With HSE, we obtain for monoclinic Cu2SiS3 [Cm] (remark: doubtful: it includes the strain energy of another functional's geometry) a total-energy difference E − E(ordered Cc) of 147.1 meV/atom.

With PET-MAD-S 1.6 (machine-learned potential), we obtain for monoclinic Cu2SiTe3 [Cm] (Imm2 order) a total-energy difference E − E(ordered Cc) of 0.185 meV/atom.

Calculations on MgHg2S3 [Cm] (Cm order) with HSE yield a total-energy difference E − E(ordered Cc) of 2.017 meV/atom.

Calculations on monoclinic Ta3WAs4 [Cm] with TM (remark: doubtful: it includes the strain energy of another functional's geometry) yield a total-energy difference E − E(ordered Cc) of 0.362 meV/atom.

Calculations on AlGaSSe2 [Cm] (Cm order with 71% unlike pairs) with r²SCAN yield a total-energy difference E − E(ordered Cc) of 0.095 meV/atom.

With SCAN0, we obtain for monoclinic InAl2As3 [Cm] (Cm order) (remark: doubtful: it includes the strain energy of another functional's geometry) a total-energy difference E − E(ordered Cc) of 9.464 meV/atom.

With r²SCAN, we obtain for monoclinic Cu2SiSe3 [Cm] (Imm2 order) a total-energy difference E − E(ordered Cc) of 8.223 meV/atom.

Calculations on monoclinic copper germanium sulfide [Cm] (Cm order) with vdW-DF-C09 (remark: doubtful: it includes the strain energy of another functional's geometry) yield a total-energy difference E − E(ordered Cc) of 72.76 meV/atom.

Calculations on monoclinic MgCd2Te3 [Cm] (Imm2 order) with HSE yield a total-energy difference E − E(ordered Cc) of -0.030 meV/atom.

With r²SCANh, we obtain for Mg3S2Se [Imm2] (remark: doubtful: it includes the strain energy of another functional's geometry) a total-energy difference E − E(ordered Cc) of 0.250 meV/atom.

With HSE, we obtain for monoclinic Zn2SnAs3 [Cm] (Imm2 order) (remark: doubtful: it includes the strain energy of another functional's geometry) a total-energy difference E − E(ordered Cc) of 0.665 meV/atom.

Calculations on Ni2GaS3 [Cm] (Cm order) with WC (remark: doubtful: it includes the strain energy of another functional's geometry) yield a total-energy difference E − E(ordered Cc) of -31.38 meV/atom.

Calculations on monoclinic CdGePAs [C2] with PET-OMAD-S (machine-learned potential) yield a total-energy difference E − E(ordered Cc) of 3.919 meV/atom.

With LDA, we obtain for CuInSeS [P1] (P1 order with 58% unlike pairs) (remark: doubtful: it includes the strain energy of another functional's geometry) a total-energy difference E − E(ordered Cc) of 31.02 meV/atom.